When RbGaP (space group C2/m, monoclinic) is calculated with r2SCAN, the mean distance from the Ga site to its 4 nearest neighbours is 2.536 Å.

When GaBiS (space group C2/m, monoclinic) is calculated with r2SCAN+D3(BJ), the mean distance from the Ga site to its 4 nearest neighbours is 2.465 Å.